Cd$_4$SeTe$_2$S in Pm by BLYP (remark: doubtful: it includes the strain energy of another functional's geometry) => mixing energy relative to Cd$_4$SeTe$_3$ and Cd$_4$SeS$_3$ in the Amm2 structure 26.27 meV atom⁻¹